DFT results

* Bi3OTe3 (space group P63/m), (10-11) surface, another cut: r2SCAN+rVV10 work function 3.86 eV